Relaxed structures from a DFT study of these cases:
- C on O's site with added H near the interface of amorphous Al2O3 on amorphous InGaZn4O7
- C on O's site near the interface of amorphous Al2O3 on amorphous InGaZn4O7

They can include metastable forms and reference structures, such as a clean host or a free molecule. Learned potentials proposed many of the starting structures, and made any amorphous part.

A periodic cell (Al52CGa11HIn11O154Zn44, charge +2, net moment 1 μB), relaxed in r2SCAN:
274
Lattice="11 0 0 0 11 0 0 0 25.5228" pbc="T T T"
O 2.199 0.312 0.047
Al 3.636 1.348 0.054
Zn 3.593 4.37 0.061
Zn 0.566 1.325 0.173
O 5.534 3.884 0.172
Zn 2.361 6.886 0.247
O 8.583 7.768 0.198
Al 10.695 4.589 0.352
Zn 10.554 7.908 0.434
Zn 5.106 8.649 0.38
Ga 6.667 0.511 0.502
O 7.019 9.74 0.598
In 7.576 5.84 0.655
O 3.22 8.806 0.78
Zn 8.633 2.326 1.401
O 3.005 5.596 1.452
O 6.023 7.217 1.459
O 3.975 1.872 1.716
O 10.432 1.561 1.823
O 6.899 1.366 2.119
O 7.766 4.003 2.052
O 0.834 7.625 2.118
In 7.748 8.475 2.135
O 10.844 4.486 2.152
In 5.723 3.194 2.26
Zn 4.472 6.516 2.384
Zn 1.342 5.742 2.544
O 8.689 6.632 2.616
Zn 2.359 8.863 2.582
Zn 10.697 10.899 2.756
Ga 3.05 0.945 3.031
O 9.532 9.378 3.001
O 1.668 10.66 3.041
Zn 0.315 2.786 3.157
O 4.864 4.859 3.33
Zn 10.454 7.66 3.526
In 8.925 4.82 3.636
O 3.795 7.904 3.632
O 6.956 9.623 3.703
Zn 6.314 0.614 3.832
O 2.143 2.407 3.804
O 4.389 10.978 3.844
O 5.542 2.468 4.364
O 1.921 5.484 4.441
Zn 5.258 8.945 4.444
In 3.375 3.864 4.621
Ga 8.674 10.015 4.637
O 10.166 3.356 4.713
O 10.299 0.18 4.804
Zn 5.722 5.755 4.831
O 0.923 8.387 4.874
O 9.919 6.326 5.069
Zn 2.604 7.312 5.08
Zn 1.092 10.338 5.055
O 7.54 5.009 5.277
O 7.705 0.457 5.408
O 6.329 7.379 5.605
Zn 4.284 0.523 5.708
In 0.344 4.834 5.732
Zn 9.422 1.561 5.925
Ga 8.116 6.856 5.926
O 8.894 8.663 5.876
In 6.433 3.232 6.134
O 4.625 4.616 6.065
O 2.428 0.186 6.192
O 5.071 9.758 6.21
O 1.775 3.534 6.605
In 10.755 7.983 6.599
O 3.291 7.729 6.85
Zn 6.64 10.778 6.922
Zn 1.469 1.604 6.964
O 5.395 1.442 7.056
O 8.184 2.475 7.148
Zn 5.35 8.164 7.285
O 0.544 6.168 7.418
Zn 2.79 9.589 7.435
O 10.658 1.459 7.582
O 0.799 9.399 7.635
O 8.667 6.843 7.759
Zn 4.652 5.106 7.92
O 6.242 4.042 8.175
Zn 2.287 6.811 8.2
O 6.698 9.533 8.418
Ga 1.917 3.772 8.455
Zn 4.215 1.176 8.588
Zn 9.704 2.863 8.58
O 5.545 6.721 8.559
Zn 0.013 10.822 8.643
O 2.509 2.059 8.843
Zn 6.96 2.344 8.76
Zn 7.279 5.624 8.826
Zn 10.203 5.727 8.909
O 3.051 5.087 9.004
O 3.869 10.264 8.967
In 8.334 8.47 9.175
O 0.347 3.987 9.366
O 8.753 4.47 9.355
O 9.442 10.159 9.672
O 5.671 1.436 9.931
O 2.372 7.648 9.884
O 8.496 2.056 10.069
Zn 5.649 10.185 10.063
O 10.366 7.169 10.208
O 1.123 10.951 10.27
O 7.469 7.056 10.447
Zn 5.454 7.11 10.457
In 2.784 9.564 10.691
Ga 8.481 0.377 10.8
In 2.125 1.667 10.963
Zn 3.325 5.108 10.99
Ga 1.007 7.248 11.029
Ga 8.377 3.699 11.114
Zn 0.356 4.37 11.338
O 4.732 8.722 11.267
O 7.101 10.345 11.336
Ga 5.358 2.521 11.38
O 3.64 3.197 11.383
O 6.537 3.989 11.39
Zn 10.724 9.991 11.412
Zn 8.951 6.959 11.74
O 3.501 0.267 11.779
O 9.572 4.956 11.83
O 1.635 5.745 11.997
O 1.157 8.798 12.009
O 0.681 2.64 12.108
C 4.864 5.959 12.053
O 9.673 0.412 12.189
O 9.399 8.675 12.612
O 8.432 2.673 12.858
Zn 6.595 5.369 12.883
H 4.244 5.612 12.9
Zn 7.786 9.655 13.029
O 5.608 1.665 13.107
Ga 10.159 1.974 13.108
Zn 4.818 8.04 13.068
Al 4.123 0.519 13.385
O 8.089 6.277 13.654
Zn 0.004 8.6 13.678
Zn 9.727 5.274 13.786
O 3.063 7.504 13.825
Al 1.978 6.06 14.003
Ga 7.115 2.426 14.119
Zn 1.558 2.691 14.124
Zn 4.326 3.214 14.145
O 6.424 8.37 14.126
O 3.169 1.634 14.247
O 2.752 4.428 14.186
O 0.212 6.691 14.173
O 0.217 1.204 14.343
O 4.277 9.944 14.292
O 10.55 3.698 14.377
O 6.21 4.087 14.353
O 7.225 10.709 14.592
O 1.271 9.604 14.798
Al 2.877 8.887 14.935
Al 7.637 7.35 15.019
Al 5.833 9.81 15.291
Al 0.4 10.989 15.519
O 7.829 1.924 15.755
O 9.155 7.805 15.847
O 1.779 6.002 15.911
O 9.739 10.416 15.93
Al 8.174 0.217 15.973
O 4.348 5.7 15.999
Al 0.142 6.748 16.021
Al 10.771 3.769 16.109
Al 2.939 4.473 16.128
Al 5.915 4.797 16.08
O 4.605 3.243 16.156
O 1.51 3.25 16.232
O 6.819 6.405 16.223
O 5.341 0.158 16.558
O 10.114 5.409 16.563
O 3.227 8.404 16.574
O 6.487 8.934 16.701
O 0.941 0.531 17.018
O 7.412 4.174 16.999
Al 9.782 8.988 16.988
Al 4.855 1.79 17.125
O 0.379 8.209 17.063
O 9.866 2.86 17.247
Al 3.573 6.493 17.438
Al 1.637 1.993 17.515
Al 7.975 2.537 17.544
Al 8.59 5.36 17.562
O 7.772 0.077 17.72
Al 6.464 7.474 17.807
Al 1.965 8.659 17.83
O 3.303 1.54 17.941
O 3.062 4.748 17.911
Al 6.129 10.273 18
O 6.181 2.349 18.209
O 5.081 6.535 18.437
O 7.83 6.616 18.561
O 2.471 7.209 18.63
O 9.493 9.45 18.673
O 2.248 10.049 18.834
O 1.114 2.942 18.907
O 8.799 1.931 19.126
Al 10.226 3.08 19.115
O 9.214 4.59 19.106
O 5.98 8.827 19.064
O 5.121 0.154 19.331
Al 8.97 0.169 19.26
Al 3.356 0.354 19.26
Al 2.521 4.184 19.469
Al 5.766 3.111 19.73
O 3.959 3.124 20.098
O 6.49 4.702 20.065
O 1.163 5.295 20.068
Al 5.224 5.937 20.1
O 0.75 8.416 20.136
Al 10.021 8.516 20.07
Al 8.215 5.631 20.164
O 10.697 0.265 20.262
Al 2.048 6.964 20.336
Al 1.206 10.149 20.421
O 9.359 7.005 20.479
O 3.595 5.597 20.644
Al 5.051 8.658 20.575
O 7.769 10.811 20.557
O 2.466 0.434 20.794
Al 6.125 0.363 20.885
O 10.57 3.038 20.951
O 3.319 8.354 20.98
O 5.918 2.088 21.16
O 5.874 7.178 21.199
Al 0.599 4.375 21.433
Al 10.766 1.436 21.679
O 9.54 9.199 21.654
O 5.307 9.997 21.667
Al 4.263 2.649 21.851
O 8.389 5.558 22.038
O 2.212 3.77 22.07
O 1.843 6.642 22.145
Al 9.04 7.308 22.201
Al 8.42 10.493 22.232
O 0.972 10.071 22.36
O 9.25 1.137 22.522
Al 3.306 5.352 22.518
Al 2.369 0.326 22.585
Al 2.978 8.092 22.747
O 3.976 1.162 22.78
O 4.73 4.1 22.822
O 6.849 0.337 22.993
O 1.083 1.615 22.96
O 10.811 4.822 22.977
O 7.648 7.944 23.025
Al 5.985 7.238 23.095
O 4.218 6.856 23.175
Al 8.977 4.588 23.346
O 10.44 7.505 23.297
O 7.57 3.394 23.405
Al 10.63 9.325 23.38
Al 5.082 10.58 23.393
Al 7.914 1.674 23.545
O 3.27 9.863 23.507
Al 0.815 6.367 23.655
Al 1.659 3.269 23.788
O 8.977 9.962 23.905
Al 6.057 4.227 24.002
O 2.312 5.114 24.116
O 5.775 8.886 24.107
O 6.533 5.896 24.23
O 1.933 7.888 24.217
Al 7.722 8.899 24.567
O 3.028 2.733 24.774
Al 2.133 9.573 25.026
O 5.066 0.419 25.096
O 0.407 3.167 25.12
O 9.089 4.752 25.132
O 0.308 9.565 25.1
O 8.037 1.486 25.273
O 0.376 6.152 25.442

A periodic cell (Al52CGa11HIn11O154Zn44, charge +3), relaxed in r2SCAN:
274
Lattice="11 0 0 0 11 0 0 0 25.5228" pbc="T T T"
O 2.215 0.313 0.03
Al 3.652 1.348 0.039
Zn 3.608 4.371 0.061
Zn 0.572 1.31 0.168
O 5.553 3.893 0.165
O 8.588 7.75 0.197
Zn 2.353 6.895 0.278
Al 10.701 4.578 0.357
Zn 10.553 7.899 0.43
Zn 5.118 8.647 0.391
Ga 6.677 0.497 0.516
In 7.576 5.825 0.65
O 7.03 9.727 0.605
O 3.233 8.806 0.785
Zn 8.645 2.324 1.386
O 6.037 7.201 1.446
O 3.011 5.585 1.453
O 3.984 1.882 1.701
O 10.437 1.557 1.815
O 7.775 3.992 2.045
O 6.909 1.364 2.127
O 0.854 7.614 2.108
In 7.755 8.454 2.141
In 5.738 3.183 2.24
O 10.848 4.473 2.155
Zn 4.481 6.518 2.364
Zn 1.347 5.724 2.535
O 8.717 6.62 2.615
Zn 2.362 8.863 2.579
Zn 10.674 10.897 2.75
Ga 3.061 0.942 3.001
O 9.536 9.366 3.015
O 1.67 10.668 3.005
Zn 0.333 2.77 3.151
O 4.904 4.86 3.288
Zn 10.465 7.656 3.496
In 8.947 4.804 3.616
O 3.8 7.898 3.613
O 6.962 9.588 3.691
Zn 6.336 0.607 3.833
O 2.156 2.389 3.812
O 4.398 10.968 3.812
O 5.478 2.478 4.378
O 1.939 5.455 4.422
Zn 5.23 8.999 4.389
In 3.437 3.846 4.561
Ga 8.669 10.012 4.649
O 10.188 3.362 4.703
O 10.309 0.182 4.808
Zn 5.769 5.745 4.781
O 0.966 8.41 4.849
Zn 2.618 7.27 5.042
Zn 1.117 10.366 4.984
O 9.947 6.357 5.066
O 7.576 5 5.267
O 7.67 0.43 5.396
O 6.386 7.375 5.531
Zn 4.292 0.546 5.665
In 0.358 4.84 5.706
Zn 9.401 1.581 5.899
Ga 8.163 6.863 5.886
O 8.923 8.683 5.931
O 4.615 4.669 6.028
In 6.444 3.24 6.118
O 2.426 0.194 6.189
O 5.004 9.739 6.215
O 1.737 3.516 6.616
In 10.822 8.009 6.558
O 3.252 7.67 6.827
Zn 1.385 1.601 6.856
Zn 6.615 10.729 6.891
O 5.392 1.433 7.059
O 8.185 2.503 7.138
Zn 5.302 8.042 7.098
O 0.536 6.159 7.421
Zn 2.847 9.567 7.362
O 10.661 1.448 7.647
O 0.849 9.33 7.742
O 8.663 6.807 7.751
Zn 4.601 5.085 7.898
O 6.196 4.042 8.143
Zn 2.26 6.821 8.216
Ga 1.851 3.754 8.439
O 6.766 9.556 8.444
Zn 4.115 1.169 8.476
Zn 9.614 2.862 8.53
O 5.554 6.715 8.485
Zn 0.027 10.805 8.643
Zn 6.882 2.341 8.721
Zn 7.276 5.606 8.672
O 2.479 2.079 8.918
Zn 10.198 5.737 8.885
O 3.018 5.053 9.02
O 3.857 10.265 8.967
In 8.43 8.479 9.09
O 0.328 4 9.428
O 8.734 4.506 9.391
O 9.452 10.18 9.728
O 5.593 1.381 9.873
O 2.412 7.618 9.92
Zn 5.708 10.282 9.955
O 8.399 2.092 10.069
Zn 5.583 7.613 10.12
O 10.366 7.156 10.235
O 1.129 10.937 10.326
O 7.462 7.167 10.451
In 2.788 9.583 10.656
Ga 8.452 0.412 10.81
In 1.931 1.718 10.958
O 6.438 4.189 11.011
Zn 3.003 4.891 10.966
Ga 1.011 7.292 11.034
Ga 8.413 3.716 11.098
H 4.957 5.497 11.055
O 4.685 8.731 11.299
Ga 4.903 1.874 11.444
Zn 0.23 4.462 11.364
O 7.019 10.472 11.402
O 3.575 3.152 11.501
Zn 10.692 10.024 11.466
C 5.903 5.154 11.584
O 3.591 0.437 11.834
Zn 8.924 7.033 11.762
O 9.468 5.034 11.917
O 1.627 5.767 12.023
O 1.176 8.832 12.023
O 9.661 0.513 12.178
O 0.601 2.742 12.158
O 9.407 8.75 12.615
O 8.303 2.738 12.804
Zn 7.746 9.659 13.018
Zn 4.74 8.139 13.095
O 5.529 1.655 13.229
Ga 10.078 2.048 13.165
Zn 6.637 5.649 13.308
Al 4.032 0.507 13.57
Zn 0.009 8.607 13.694
O 8.189 6.482 13.846
Zn 9.713 5.336 13.888
O 3.062 7.496 13.861
Ga 7.071 2.468 14.147
Al 1.984 6.074 14.059
Zn 1.508 2.705 14.162
Zn 4.28 3.244 14.183
O 2.706 4.423 14.211
O 0.216 6.708 14.206
O 6.353 8.322 14.152
O 0.188 1.206 14.324
O 3.097 1.639 14.389
O 10.408 3.667 14.414
O 6.199 4.128 14.41
O 4.237 9.926 14.36
O 7.214 10.652 14.617
O 1.277 9.614 14.809
Al 2.848 8.845 15.004
Al 7.624 7.503 15.238
Al 5.824 9.778 15.338
Al 0.402 0.005 15.516
O 7.818 1.913 15.734
O 1.757 6.015 15.947
O 9.747 10.415 15.929
Al 8.18 0.208 15.97
O 4.326 5.67 16.027
O 9.223 7.797 15.984
Al 10.716 3.739 16.143
Al 0.103 6.77 16.075
O 4.635 3.211 16.175
O 1.462 3.254 16.25
Al 2.88 4.484 16.165
Al 5.891 4.761 16.174
O 6.803 6.374 16.276
O 5.346 0.098 16.6
O 10.101 5.386 16.583
O 3.262 8.388 16.625
O 6.642 8.876 16.67
O 0.935 0.53 17.021
O 7.412 4.14 17.044
O 0.431 8.235 17.101
Al 9.849 9.037 17.051
Al 4.855 1.759 17.154
O 9.838 2.811 17.281
Al 1.632 1.985 17.54
Al 3.581 6.468 17.481
Al 7.966 2.49 17.586
Al 8.586 5.336 17.603
O 7.793 0.117 17.726
O 3.05 4.722 17.936
Al 6.469 7.445 17.857
Al 1.999 8.654 17.893
O 3.302 1.526 17.954
Al 6.173 10.294 18.051
O 6.177 2.32 18.23
O 5.093 6.488 18.461
O 7.832 6.596 18.601
O 2.492 7.19 18.665
O 9.506 9.475 18.715
O 1.107 2.928 18.929
O 2.276 10.061 18.861
O 5.945 8.814 19.029
O 9.233 4.585 19.134
O 8.784 1.937 19.191
Al 10.224 3.067 19.159
Al 9.001 0.182 19.319
Al 3.379 0.366 19.301
O 5.147 0.156 19.366
Al 2.526 4.17 19.51
Al 5.777 3.089 19.759
O 3.966 3.097 20.112
O 6.503 4.679 20.09
O 1.164 5.288 20.085
Al 5.234 5.908 20.134
O 0.768 8.422 20.133
Al 10.039 8.514 20.096
Al 8.231 5.621 20.197
O 10.714 0.276 20.282
Al 2.05 6.952 20.362
Al 1.223 10.153 20.447
O 9.376 7.003 20.496
Al 5.043 8.649 20.578
O 7.772 10.779 20.569
O 3.599 5.574 20.659
O 2.477 0.442 20.823
Al 6.144 0.357 20.95
O 10.574 3.035 20.985
O 3.319 8.341 20.992
O 5.928 2.083 21.192
O 5.883 7.176 21.193
Al 0.603 4.375 21.455
Al 10.777 1.434 21.711
O 9.568 9.2 21.673
O 5.306 9.975 21.678
Al 4.265 2.639 21.875
O 2.218 3.759 22.074
O 8.402 5.557 22.054
O 1.847 6.635 22.16
Al 9.055 7.303 22.22
Al 8.429 10.47 22.252
O 0.983 10.069 22.375
O 9.252 1.121 22.53
Al 3.313 5.343 22.535
Al 2.378 0.321 22.614
O 3.989 1.148 22.803
O 4.737 4.098 22.824
Al 2.986 8.083 22.763
O 6.85 0.325 22.977
O 1.09 1.609 22.985
O 10.818 4.82 22.995
O 7.655 7.96 23.013
Al 5.995 7.24 23.097
O 4.23 6.848 23.175
O 10.45 7.503 23.317
O 7.58 3.386 23.4
Al 8.986 4.576 23.358
Al 10.642 9.323 23.398
Al 5.084 10.554 23.411
Al 7.913 1.666 23.544
O 3.28 9.847 23.516
Al 0.826 6.36 23.674
Al 1.668 3.268 23.801
O 8.986 9.956 23.924
Al 6.07 4.227 23.996
O 2.316 5.107 24.121
O 5.784 8.876 24.115
O 6.554 5.894 24.215
O 1.94 7.879 24.232
Al 7.73 8.888 24.578
O 3.051 2.737 24.766
Al 2.144 9.568 25.037
O 5.079 0.403 25.104
O 0.422 3.159 25.132
O 9.094 4.732 25.141
O 0.32 9.563 25.114
O 8.031 1.476 25.27
O 0.379 6.141 25.454

A periodic cell (Al52CGa11HIn11O154Zn44, charge +3), relaxed in r2SCAN:
274
Lattice="11 0 0 0 11 0 0 0 25.5228" pbc="T T T"
O 2.204 0.308 0.058
Al 3.641 1.344 0.058
Zn 3.601 4.355 0.072
Zn 0.573 1.327 0.174
O 5.54 3.883 0.173
Zn 2.4 6.858 0.203
O 8.591 7.77 0.202
Al 10.703 4.591 0.353
Zn 10.566 7.907 0.437
Zn 5.113 8.651 0.38
Ga 6.672 0.511 0.499
O 7.021 9.738 0.597
In 7.581 5.843 0.654
O 3.224 8.793 0.774
Zn 8.636 2.327 1.395
O 3.011 5.597 1.454
O 6.028 7.219 1.466
O 3.98 1.871 1.72
O 10.436 1.564 1.824
O 7.77 4.006 2.05
O 6.904 1.363 2.116
O 0.823 7.634 2.13
In 7.753 8.48 2.134
O 10.847 4.492 2.154
In 5.733 3.192 2.257
Zn 4.477 6.515 2.386
Zn 1.342 5.757 2.534
O 8.69 6.64 2.626
Zn 2.358 8.858 2.568
Zn 10.697 10.902 2.752
Ga 3.049 0.95 3.032
O 9.53 9.385 3.011
O 1.674 10.658 3.042
Zn 0.312 2.792 3.157
O 4.858 4.851 3.334
Zn 10.447 7.66 3.53
In 8.923 4.824 3.635
O 3.796 7.907 3.634
O 6.954 9.633 3.7
Zn 6.325 0.616 3.835
O 2.14 2.407 3.811
O 4.393 10.995 3.861
O 5.585 2.462 4.357
O 1.914 5.5 4.443
Zn 5.266 8.939 4.435
In 3.353 3.881 4.621
Ga 8.678 10.021 4.642
O 10.161 3.363 4.717
O 10.301 0.187 4.807
Zn 5.718 5.753 4.83
O 0.922 8.395 4.887
Zn 1.096 10.345 5.042
O 9.911 6.339 5.079
Zn 2.603 7.327 5.083
O 7.535 5.02 5.278
O 7.706 0.463 5.406
O 6.315 7.381 5.609
Zn 4.278 0.52 5.722
In 0.336 4.844 5.732
Zn 9.421 1.573 5.925
Ga 8.108 6.862 5.927
O 8.879 8.675 5.892
In 6.443 3.236 6.135
O 4.628 4.599 6.061
O 2.422 0.18 6.202
O 5.086 9.761 6.203
O 1.765 3.538 6.602
In 10.744 7.99 6.6
O 3.295 7.747 6.862
Zn 6.65 10.785 6.919
Zn 1.458 1.608 6.952
O 5.391 1.441 7.061
O 8.181 2.478 7.156
Zn 5.336 8.177 7.288
O 0.537 6.176 7.421
Zn 2.754 9.594 7.459
O 10.653 1.462 7.587
O 0.783 9.387 7.667
O 8.651 6.842 7.764
Zn 4.637 5.097 7.914
O 6.236 4.046 8.186
Zn 2.276 6.814 8.2
O 6.672 9.528 8.415
Ga 1.899 3.769 8.453
O 5.544 6.72 8.541
Zn 4.202 1.181 8.592
Zn 9.686 2.87 8.578
Zn 10.997 10.83 8.645
O 2.49 2.055 8.843
Zn 6.949 2.338 8.758
Zn 7.261 5.626 8.832
Zn 10.191 5.734 8.906
O 3.038 5.085 8.994
O 3.855 10.266 8.972
In 8.321 8.473 9.168
O 0.327 3.992 9.361
O 8.732 4.487 9.367
O 9.425 10.163 9.671
O 5.659 1.436 9.934
O 2.374 7.641 9.89
O 8.481 2.068 10.074
Zn 5.636 10.187 10.07
O 10.358 7.168 10.215
O 1.102 10.94 10.281
Zn 5.433 7.105 10.446
O 7.456 7.06 10.442
In 2.779 9.558 10.7
Ga 8.47 0.386 10.796
In 2.114 1.66 10.962
Zn 3.319 5.103 10.975
Ga 1.002 7.241 11.028
Ga 8.353 3.706 11.123
Zn 0.344 4.366 11.334
O 4.73 8.719 11.264
O 7.093 10.347 11.332
Ga 5.339 2.519 11.384
O 3.621 3.188 11.377
O 6.506 4.003 11.408
Zn 10.71 9.982 11.415
Zn 8.941 6.955 11.735
O 3.486 0.262 11.787
O 9.562 4.952 11.835
O 1.631 5.738 11.995
C 4.882 5.928 12.032
O 1.148 8.794 12.011
O 0.673 2.638 12.108
O 9.661 0.41 12.188
O 9.404 8.681 12.605
H 4.252 5.525 12.85
O 8.421 2.668 12.853
Zn 6.589 5.386 12.918
Zn 7.785 9.662 13.024
O 5.595 1.666 13.111
Ga 10.153 1.974 13.108
Zn 4.834 8.027 13.062
Al 4.113 0.511 13.392
O 8.1 6.286 13.659
Zn 0.007 8.595 13.683
Zn 9.728 5.267 13.789
O 3.077 7.489 13.815
Al 1.979 6.051 13.985
Ga 7.112 2.416 14.121
Zn 1.559 2.684 14.115
O 6.436 8.378 14.118
Zn 4.329 3.199 14.16
O 2.756 4.419 14.181
O 0.212 6.687 14.167
O 0.219 1.191 14.335
O 3.165 1.624 14.265
O 4.28 9.936 14.297
O 10.544 3.684 14.374
O 6.214 4.08 14.365
O 7.23 10.721 14.586
O 1.284 9.594 14.804
Al 2.89 8.869 14.933
Al 7.638 7.358 15.024
Al 5.843 9.815 15.289
Al 0.406 10.978 15.513
O 7.842 1.927 15.755
O 9.161 7.793 15.849
O 1.777 5.996 15.898
O 9.746 10.406 15.925
Al 8.184 0.219 15.971
O 4.347 5.692 16.006
Al 0.14 6.745 16.015
Al 10.774 3.761 16.107
Al 2.927 4.476 16.118
Al 5.92 4.788 16.089
O 1.511 3.247 16.229
O 4.604 3.245 16.168
O 6.786 6.413 16.206
O 5.348 0.156 16.558
O 10.125 5.4 16.561
O 3.23 8.379 16.576
O 6.513 8.937 16.695
O 0.929 0.543 17.018
O 7.426 4.181 17.003
Al 9.781 8.982 16.991
Al 4.86 1.785 17.128
O 0.381 8.204 17.06
O 9.873 2.859 17.255
Al 3.58 6.51 17.433
Al 1.646 2.002 17.522
Al 7.98 2.532 17.545
Al 8.621 5.344 17.58
O 7.782 0.088 17.718
Al 6.468 7.473 17.802
Al 1.96 8.649 17.832
O 3.305 1.534 17.939
O 3.051 4.758 17.905
Al 6.143 10.275 18
O 6.188 2.354 18.204
O 5.086 6.527 18.433
O 7.841 6.613 18.541
O 2.474 7.205 18.633
O 9.495 9.454 18.671
O 2.241 10.057 18.811
O 1.125 2.948 18.911
O 8.802 1.936 19.131
Al 10.234 3.078 19.126
O 9.23 4.591 19.121
O 5.976 8.823 19.054
O 5.131 0.156 19.329
Al 8.976 0.173 19.264
Al 3.365 0.349 19.258
Al 2.533 4.192 19.485
Al 5.779 3.112 19.731
O 3.971 3.127 20.093
O 6.5 4.705 20.063
O 1.165 5.298 20.068
Al 5.229 5.937 20.101
O 0.751 8.419 20.125
Al 10.02 8.519 20.069
Al 8.216 5.629 20.171
O 10.7 0.27 20.258
Al 2.045 6.967 20.338
Al 1.203 10.152 20.419
O 9.346 7.012 20.473
O 3.598 5.593 20.639
Al 5.056 8.658 20.572
O 7.773 10.807 20.555
O 2.473 0.424 20.787
Al 6.132 0.364 20.894
O 10.58 3.036 20.956
O 3.32 8.355 20.972
O 5.928 2.091 21.159
O 5.877 7.178 21.196
Al 0.603 4.378 21.437
Al 10.771 1.435 21.684
O 9.546 9.201 21.653
O 5.308 9.995 21.664
Al 4.275 2.651 21.851
O 8.398 5.56 22.039
O 2.217 3.776 22.07
O 1.846 6.642 22.143
Al 9.041 7.311 22.2
Al 8.424 10.493 22.232
O 0.975 10.072 22.355
O 9.253 1.137 22.52
Al 3.312 5.354 22.52
Al 2.377 0.325 22.581
Al 2.979 8.099 22.742
O 3.983 1.162 22.772
O 4.737 4.104 22.819
O 6.851 0.339 22.983
O 1.092 1.615 22.959
O 10.817 4.824 22.979
O 7.651 7.946 23.024
Al 5.988 7.242 23.096
O 4.22 6.862 23.17
Al 8.982 4.588 23.349
O 10.441 7.507 23.294
O 7.575 3.397 23.405
Al 10.634 9.327 23.38
Al 5.085 10.578 23.393
Al 7.917 1.676 23.541
O 3.272 9.865 23.505
Al 0.812 6.369 23.652
Al 1.666 3.267 23.788
O 8.98 9.963 23.905
Al 6.062 4.229 24.003
O 2.324 5.118 24.12
O 5.778 8.888 24.105
O 6.534 5.899 24.232
O 1.932 7.891 24.21
Al 7.728 8.899 24.567
O 3.036 2.727 24.773
Al 2.136 9.572 25.028
O 5.069 0.417 25.095
O 0.416 3.169 25.121
O 9.096 4.755 25.134
O 0.313 9.565 25.098
O 8.04 1.485 25.269
O 0.388 6.153 25.444
